Computed values

r2SCAN meta-GGA run on CuAu₈Si₂ in Immm finished: ρλ along the worst axis = 16.2 ×10⁻¹⁶ Ω m²
r2SCAN meta-GGA run on Fe₂Ni₉Pd in P4/mmm finished: ρλ along the worst axis = 11.3 ×10⁻¹⁶ Ω m², charge-current spin polarization Pj = 69 %